Simulation summary

We ran rev-vdW-DF2 on RuO2 adsorbed on Ru(0001) precovered with 3.9 C per nm² (1.02 nm² cell) (remark: the search may have missed a lower arrangement of the layer) and found that its adsorbate net charge from Bader charge analysis is -0.37 e, its adsorbate-induced work function change is 0.30 eV and its highest adsorbate normal-mode frequency (harmonic approximation) is 921 cm-1.